Calculated properties

HSE06 gives S substituting for O (site 1 of 4) in Hf3SnO8 in P2 (1 in 16) (remark: doubtful) a substitution energy of 4.91 eV.

r²SCAN gives a Zn atom occupying an Al lattice site (10-fold site) in NiAl₂ in I4/mmm, no. 139 (1 of 20 replaced) a substitution energy of 0.92 eV.

rev-vdW-DF2 gives an Ag atom occupying a Pt lattice site in PtNi₃CuAl₃ in P4mm, no. 99 (1 of 4 replaced) (remark: doubtful: it includes the strain energy of another functional's geometry) a substitution energy of 1.23 eV.

GGA-PBEsol gives a Mg atom occupying an Al lattice site in B20 PtAl (1 of 16 replaced) a substitution energy of 0.83 eV.

r²SCAN gives Co substituting for Fe in FeIr7 in I4/mmm (1 in 4) (remark: doubtful: it includes the strain energy of another functional's geometry) a substitution energy of 0.53 eV.

r²SCAN predicts that a Cu atom occupying an Au lattice site (5-fold site) in Sr₂Au₃Sn₄Ge in C222, no. 21 (1 of 9 replaced) has a substitution energy of 0.58 eV.

PET-MAD-S 1.6 (machine-learned potential) gives a Rb atom occupying a K lattice site in KCuO in I4/mmm, no. 139 (1 of 12 replaced) a substitution energy of 0.12 eV.

r²SCAN+rVV10 predicts that a Sb atom occupying a Sn lattice site (next to 3 S and 3 Se) in NbSn₄S₈Se₂ in P-3m1, no. 164 (1 of 16 replaced) has a substitution energy of 1.07 eV.